DFT results

Formula	Symmetry	System	Method	Remark	Result
Pca2₁ Hf<sub>0.5</sub>Zr<sub>0.5</sub>O<sub>2</sub> with La on 9.38% and V on 9.38% of the cation sites	-	stress-free, one quasi-random Hf13Zr13La3V3O64 cell	LDA	not checked against measurements; uncertain, as one strain is very soft	polycrystalline bulk modulus in the Hill approximation 153 GPa; VRH shear modulus 74 GPa
missing O atom with S added, near the boundary of amorphous SiO<sub>2</sub> on amorphous InGaZnO<sub>4</sub>	-	0.3 Å into the amorphous SiO2 from interface 1	HSE06	one site in one model; a metastable level; includes a wider rearrangement of the stack; its depth differs with its charge; this method missed its lab check	+3/+2 CTL referenced to the VBM of amorphous InGaZnO<sub>4</sub> 0.03 eV; +2/+1 CTL referenced to the VBM of amorphous InGaZnO<sub>4</sub> 2.32 eV
Pd_3 supported on non-terminated Si(100) with a p(2×2) buckled-dimer structure	-	unreacted with the surface	r2SCAN+rVV10	this method missed its lab check; may include a change of the surface itself; an atom lies within the surface; rests on an intact structure that is metastable against reacting with the surface; the flat form isn't level	E(heaped or upright) − E(flat-lying) 0.75 eV
amorphous InGaZnO4	-	In atom (bonded to 6 O; 3.82 Å from the defect) at an O vacancy (charge +2; the missing O was bonded to 2 Ga and 1 Zn; nearest metals Zn at 2.1 Å, Ga at 2.4 Å, Zn at 2.9 Å, Ga at 2.9 Å and In at 3.1 Å)	r2SCAN	not checked against measurements; a learned potential made the glass; without the cell's charged background, about 0.2 eV higher per unit of positive charge; with the core hole its sign may differ	initial-state In 1s core-level shift (CLS) from the mean In binding energy in the defect-free film 0.43 eV; initial-state In 1s core-level binding energy shift relative to the same atom in the defect-free structure 0.04 eV
luzonite Ga<sub>3</sub>AlAs<sub>4</sub>	-	Re<sub>Al</sub> defect, an ordered alloy, in the growth that favours it most, with chemical potentials relative to the elements of 0 eV for Re and -1.09 eV for Al	r2SCAN with HSE06 band edges	the defect may not keep this charge in a larger cell; not checked against measurements	E<sub>form</sub> at the VBM (q = +3) 2.69 eV; E<sub>form</sub> at the VBM (q = -2) 5.98 eV
h-BN	P63/mmc	Al on B's site next to B on N's site, at the measured lattice, charge +3, spin 1/2, about Cs symmetry, nucleus: B with 3 N at 1.56 to 1.57 Å and 1 Al at 2.13 Å, part of the defect and with the most spin	HSE06	-	C<sub>Q</sub>(¹¹B) -0.27 MHz; η<sub>Q</sub> 0.89; spin density integrated over the atom's Voronoi cell 0.492 electrons; atomic s spin population ρ<sub>s</sub> (PAW sphere) 0.038 electrons; spin-up minus spin-down p occupation in the atom's PAW sphere 0.253 electrons
β-Si<sub>3</sub>N<sub>4</sub>	-	(Hf<sub>Si</sub> + Mg<sub>Si</sub>) complex, in its lowest form at each charge	DD-r2SCAN	not checked against measurements	V<sub>rel</sub> (q = 0) 18.0 Å^3; biaxial strain coefficient of the formation energy, (001) plane, tensile strain positive, charge state q = 0 -640 meV/%; lowest slope of formation energy vs. tensile strain among defect orientations, uniaxial stress along [100], charge 0 -323 meV/%; maximum ∂E<sub>form</sub>/∂ε over orientations, uniaxial tension along [100] with lateral relaxation, charge state 0 -112 meV/%
fluorinated wurtzite ZnO(10-10), with 11.9 F per nm²	-	ligand transfer F* + Al(NMe2)3 → NMe2* + AlF(NMe2)2, which hands NMe2 to a top Zn atom (originally bonded to 4 F and 1 O), 1.34 nm² cell	HSE06-D3(BJ)//r2SCAN+rVV10	not checked against measurements; its electronic state is in doubt; the surface is metastable, as it has a lower form	energy of adsorption before the reaction step (negative if bound) -2.15 eV; reaction energy with products still adsorbed, relative to the separated reactants -2.44 eV; energy change on desorption of the gaseous product 1.36 eV